At the rev-vdW-DF2 level, the elementary step HCHO* → HCO* + H* on EtCp-covered Ir(111) (1.9 EtCp nm⁻²) (1.61 nm² cell) (remark: this method missed its lab check on clean surfaces' barriers; the saddle is mainly another motion than the bond's breaking; the clean surface's cell may differ in width; the clean surface's value is doubtful) shows a transition-state energy relative to that on the clean surface, both referenced to the gas phase of 0.01 eV.
At the optB88-vdW//rev-vdW-DF2 level, the reaction Ru(Me-amd)2(CO)2* → Ru(Me-amd)(CO)2* + Me-amd* on Ru(0001) precovered with 10.1 H per nm² (1.59 nm² cell, Me-amd: N,N'-dimethylacetamidinate) (remark: the same calculation in rev-vdW-DF2 missed its lab check on clean surfaces' barriers; the search may have missed a lower arrangement of the layer; the clean surface was searched harder than the layer; it binds differently on the clean surface) shows a transition-state energy relative to that on the clean surface, both referenced to the gas phase of 1.16 eV.
According to r2SCAN+rVV10//rev-vdW-DF2, the step H2O* + Br* → HBr* + OH* on Mo(321) with a preadsorbed Br coverage of 6.3 nm⁻² (1.11 nm² cell) (remark: the same calculation in rev-vdW-DF2 missed its lab check on clean surfaces' barriers; the saddle has no imaginary mode on a rigid slab; the saddle is mainly another motion than the bond's breaking; it binds differently on the clean surface) has a transition-state energy relative to that on the clean surface, both referenced to the gas phase of 0.98 eV.
At the rev-vdW-DF2 level, the reaction Al(C2H5)3* → Al(C2H5)2* + C2H5* on Al/Ni-terminated NiAl(110) precovered with 1.2 iPr-amd per nm² (1.64 nm² cell, iPr-amd: N,N'-diisopropylacetamidinate) (remark: this method missed its lab check on clean surfaces' barriers; an earlier saddle may be higher; the clean surface's cell may differ in width) shows a transition-state energy relative to that on the clean surface, both referenced to the gas phase of 0.64 eV.
According to r2SCAN+rVV10//rev-vdW-DF2, the reaction Rh(cod)(Cp)* → Rh(cyclo[CCH2CH2CHCHCH2CH2CH])(Cp)* + H* on Rh(211) precovered with 7.9 NH per nm² (1.78 nm² cell, cod: 1,5-cyclooctadiene) (remark: the same calculation in rev-vdW-DF2 missed its lab check on clean surfaces' barriers; the slab's lower magnetic state isn't used; it binds differently on the clean surface) has a transition-state energy relative to that on the clean surface, both referenced to the gas phase of 3.46 eV.
At the r2SCAN+rVV10//rev-vdW-DF2 level, *Si2H6 + *F → *SiH3SiH2 + *HF on tetragonal MoSi2(112), Si-terminated, with 14.5 F/nm² preadsorbed (1.24 nm² cell) (remark: the same calculation in rev-vdW-DF2 missed its lab check on clean surfaces' barriers; the layer has a lower arrangement that the search missed; the barrier may be too high, as the path starts above the reactants' lowest state; the surface itself rearranges; the layer rearranges into a higher form than its reference, and a lower one may exist; may include a further rebuilding of the surface) shows a transition-state energy relative to that on the clean surface, both referenced to the gas phase of 1.33 eV.
According to r2SCAN+rVV10//rev-vdW-DF2, the reaction Si2H6* → SiH3SiH2* + H* on Ni/Si-terminated NiSi(111) precovered with 1.7 CH2CHCH2 per nm² (1.16 nm² cell) (remark: the same calculation in rev-vdW-DF2 missed its lab check on clean surfaces' barriers; it binds differently on the clean surface; the clean surface's value is doubtful; the top lies below the separated reactants or products) has a transition-state energy relative to that on the clean surface, both referenced to the gas phase of 0.14 eV.
At the RPBE//rev-vdW-DF2 level, the reaction SiH2Cl2* → SiHCl2* + H* on Si-terminated CoSi2(111) precovered with 4.0 (Cp) per nm² (1.49 nm² cell) (remark: the layer has a lower arrangement that the search missed; the layer rearranges into a higher form than its reference, and a lower one may exist; the clean surface's cell may differ in width; the clean surface's value is doubtful) shows a transition-state energy relative to that on the clean surface, both referenced to the gas phase of 1.44 eV.
At the r2SCAN+rVV10//rev-vdW-DF2 level, the reaction Ni(CH2CHCH2)(Cp)* → Ni(CH2CHCH)(Cp)* + H* on Si-terminated NiSi2(111) precovered with 5.2 I per nm² (1.15 nm² cell) (remark: the same calculation in rev-vdW-DF2 missed its lab check on clean surfaces' barriers; the barrier may be too high, as the path starts above the reactants' lowest state; the barrier may be too low, as DFT didn't follow the whole path; it binds differently on the clean surface) shows a transition-state energy relative to that on the clean surface, both referenced to the gas phase of 0.23 eV.
According to optB88-vdW//rev-vdW-DF2, the reaction SiH3CH3* → SiH2CH3* + H* on Si-terminated NbSi2(10-12) precovered with 6.5 Br per nm² (1.53 nm² cell) (remark: the same calculation in rev-vdW-DF2 missed its lab check on clean surfaces' barriers; the surface itself rearranges; it binds differently on the clean surface) has a transition-state energy relative to that on the clean surface, both referenced to the gas phase of 1.16 eV.
According to RPBE//rev-vdW-DF2, the reaction W(CH3)6* → W(CH2)(CH3)5* + H* on Si-terminated tetragonal WSi2(112) precovered with 6.4 Cl per nm² (1.24 nm² cell) (remark: the layer has a lower arrangement that the search missed; the surface itself rearranges; the layer rearranges into a higher form than its reference, and a lower one may exist; may include a further rebuilding of the surface; only an estimate, as no saddle converged; the clean surface's value is doubtful) has a transition-state energy relative to that on the clean surface, both referenced to the gas phase of 1.05 eV.
According to rev-vdW-DF2, the dissociation of adsorbed MoO2Cl into adsorbed MoO2 and Cl on the O-covered, Si-terminated Mo3Si(110) surface (8.9 O nm⁻²) (1.35 nm² cell) (remark: this method missed its lab check on clean surfaces' barriers; the layer has a lower arrangement that the search missed; the surface itself rearranges; the layer rearranges into a higher form than its reference, and a lower one may exist) has a transition-state energy relative to that on the clean surface, both referenced to the gas phase of 0.68 eV.
According to RPBE//rev-vdW-DF2, Si3H8(ads) → SiH3SiH2SiH2(ads) + H(ads) on TiSi2(111) (C54 phase, Si termination, F precoverage 15.4 nm⁻²) (1.36 nm² cell) (remark: the layer has a lower arrangement that the search missed; the surface itself rearranges; counts from the reactant's rearranged layer; may include a further rebuilding of the surface; it binds differently on the clean surface) has a transition-state energy relative to that on the clean surface, both referenced to the gas phase of 1.87 eV.
According to RPBE//rev-vdW-DF2, the reaction Al(CH3)* → Al* + CH3* on Al-terminated Al3Ti(110) precovered with 10.7 C per nm² (1.4 nm² cell) (remark: the layer has a lower arrangement that the search missed; the saddle has no imaginary mode on a rigid slab; the surface itself rearranges; may include a further rebuilding of the surface) has a transition-state energy relative to that on the clean surface, both referenced to the gas phase of -1.69 eV.
At the rev-vdW-DF2 level, the reaction Si3H8* → SiH3SiH2SiH2* + H* on Si-terminated IrSi(011) (axes b < a < c) precovered with 2.5 CH2CHCH2 per nm² (1.57 nm² cell) (remark: this method missed its lab check on clean surfaces' barriers; the saddle has no imaginary mode on a rigid slab; the layer rearranges into a higher form than its reference, and a lower one may exist; the saddle is mainly another motion than the bond's breaking; it binds differently on the clean surface; the clean surface's value is doubtful) shows a transition-state energy relative to that on the clean surface, both referenced to the gas phase of 0.69 eV.
At the optB88-vdW//rev-vdW-DF2 level, the reaction Si2H6* → SiH3SiH2* + H* on Co/Si-terminated CoSi(100) precovered with 2.6 acac per nm² (1.56 nm² cell, acac: acetylacetonate) (remark: the same calculation in rev-vdW-DF2 missed its lab check on clean surfaces' barriers; the clean surface's cell may differ in width) shows a transition-state energy relative to that on the clean surface, both referenced to the gas phase of 1.47 eV.